Compound & Symmetry & Theory & Remark & Energy of formation [eV/atom] \\
\hline
cubic Mg$_3$HgS$_4$ & P-43m & PET-OMAD-S (machine-learned potential) & - & -1.11 \\
KBa2BiO5 & Immm & GAM & doubtful: it includes the strain energy of another functional's geometry & -1.64 \\
cubic Fr$_2$MnCl$_6$ & Fm-3m & r2SCAN meta-GGA & - & -1.75 \\
CuPt-ordered GaAlAs$_2$ & R3m & SCAN & doubtful: it includes the strain energy of another functional's geometry & -0.49 \\
tetragonal MgPt$_5$P & P4/mmm & PET-OMat-S (machine-learned potential) & - & -0.59 \\
W2SiGe & Cmmm & HSE06 hybrid DFT & doubtful: it includes the strain energy of another functional's geometry & 0.41 \\
monoclinic Ba$_2$SrCaO$_4$ & P2/m & DFT (PBEsol) & - & -2.70 \\
rhombohedral Sr$_2$SCl$_2$ & R-3m & rev-vdW-DF2 & - & -2.52 \\